Computed values

With r2SCAN on PBEsol geometries, we obtain for a random distribution of Si on the Co sublattice of cobalt monosilicide [P2_13] (3.1 defects per 100 lattice sites, i.e. 6% of the Co sublattice) a DOS at E_F of 0.37 states/(eV atom). Calculations on a free-standing 0.65 nm diameter [100] nanowire of Al3Sc [Pm-3m] (8 atoms per repeat, as Al6Sc2) with PBEsol on rescaled r2SCAN geometries yield a DOS at E_F of 0.731 states/(eV atom).